Computed values

bare TiN(100), reaction MeSH → SMe* + H* (by S-H scission, with the H going to the surface's N; MeSH = methanethiol), 1.16 nm² cell, gas at 10 Pa
functional: transition-state theory on optB88-vdW//r2SCAN+rVV10
remark: r2SCAN+rVV10 missed its lab check on sticking probabilities; with estimated vibrations
log10 of the rate constant of the reaction from the adsorbed state in s⁻¹ (250 °C): 10.1